crystal & space group & case & functional & remark & defect formation energy [eV] \\
\hline
B2Ir3Lu & P6/mmm & point defect V_{B} (q = 0), 36-atom cell, chemical potentials of the pure elements & HSE06 & doubtful: it includes the strain energy of another functional's geometry & 0.73 \\
Be2CdHgTe4 & I-4 & point defect V_{Hg} (q = 0), 40-atom cell, chemical potentials of the pure elements & HSE06 & doubtful: it includes the strain energy of another functional's geometry & 2.54 \\
CdS2TeZn2 & P3m1 & point defect V_{Zn} (q = 0) (next to 3 S and 1 Te), 24-atom cell, chemical potentials of the pure elements & HSE06 & doubtful: it includes the strain energy of another functional's geometry & 3.73 \\
B2GeLa3Rh9 & P-3m1 & point defect V_{Rh} (q = 0) (10-fold site), 30-atom cell, chemical potentials of the pure elements & PET-OMAD-S (machine-learned potential) & - & -0.07 \\